| crystal | space group | functional | elastic constant C13 [GPa] | elastic constant C33 [GPa] | elastic constant C44 [GPa] | νH |
|---|---|---|---|---|---|---|
| RhAgRb2Cl6 | P-3m1 | DFT (PBEsol) | 3.64 | 25.98 | 1.92 | 0.314 |